* cristobalite-type BAsO4: r2SCAN+rVV10 formation energy from the elements -1.86 eV per atom
* Cs8Mn2S9 (P1): r2SCAN meta-GGA mass per unit volume 3.66 g/cm^3, E_compound − E_competing phases 52 meV/atom, cohesive energy per atom 3.18 eV per atom
* Yb4Rh7As6 (Im-3m, No. 229): r2SCAN meta-GGA mass per unit volume 10.73 g/cm^3, E_compound − E_competing phases -47 meV/atom, cohesive energy per atom 4.73 eV per atom, N(E_F) 1.45 per eV per atom
* Nb3Ir4Sn4 (P-43m, No. 215): r2SCAN meta-GGA magnetic moment per atom 0.00 μB/atom
* CdAlCl4 (P-1, No. 2): r2SCAN+rVV10 volume per atom 26.7 A^3/atom
* Ac2IrBi (Fm-3m, No. 225), no spin: r2SCAN meta-GGA mass per unit volume 11.53 g/cm^3, cohesive energy per atom 4.66 eV per atom, N(E_F) 0.03 per eV per atom
* Rb2ScSbS4 (R-3m, No. 166): r2SCAN+rVV10 magnetic moment per atom 0.00 μB/atom
* Ba2FeTcO6 (P63mc, No. 186): r2SCAN meta-GGA magnetic moment per atom 0.30 μB/atom
* NaSrBiF6 (P3, No. 143): HSE06 hybrid DFT theoretical E_g^dir 6.97 eV
* Rb2V2HCl5 (Amm2, No. 38): r2SCAN+U+rVV10 magnetic moment per atom 0.00 μB/atom
* As3PO2S4 (P-1, No. 2): r2SCAN+D4 mass per unit volume 2.99 g/cm^3, E_compound − E_competing phases 142 meV/atom
* Ba2ZnN2 (I4/mmm, No. 139): r2SCAN+rVV10 K_0 61 GPa
* Li2CdCl4 (P21/m): r2SCAN+rVV10 volume per atom 22.0 A^3/atom
* NiVSe (Pnma, No. 62): DFT (PBE) mass per unit volume 7.58 g/cm^3, E_compound − E_competing phases 375 meV/atom, cohesive energy per atom 4.40 eV per atom, N(E_F) 0.89 per eV per atom
* Li3OsO4 (Fdd2, No. 43): a learned potential, which relaxed it where DFT didn't V (MLIP-relaxed) 8.51 A^3/atom, formation energy ΔE_f predicted by a machine-learned interatomic potential (MLIP) for its own relaxed structure -1.720 eV per atom, energy above hull after MLIP-only relaxation 63 meV/atom
* Li2V3O7 (P1, No. 1): r2SCAN+U volume per atom 10.3 A^3/atom
* Sr3CaSi8 (R32, No. 155): r2SCAN meta-GGA magnetic moment per atom 0.00 μB/atom
* LiMnO2 (I41/amd, No. 141): r2SCAN+U+rVV10 mass per unit volume 4.45 g/cm^3, N(E_F) 0.13 per eV per atom [lab value: LiMnO2 (orthorhombic, Pmmn): density = 4.2 g/cm³]
* NaGdCl4 (P-1, No. 2): r2SCAN+rVV10 ΔE_hydrolysis (to HCl) -0.09 eV per H₂O
* HgW2Se4 (P-3m1, No. 164): PBE0 E_g (PBE0) 1.46 eV
* AcPtAl (P4/nmm, No. 129): r2SCAN meta-GGA theoretical band gap 0.00 eV
* (H3O)Cs3(SO4)2·H2O (Cm, No. 8): r2SCAN meta-GGA mass per unit volume 3.04 g/cm^3, E_compound − E_competing phases 29 meV/atom, cohesive energy per atom 3.99 eV per atom
* MgPb2As2 (R-3m): r2SCAN+rVV10 formation energy from the elements -0.28 eV per atom
* LiTl3MnCl6 (R-3m, No. 166): r2SCAN+U+rVV10 theoretical band gap 2.94 eV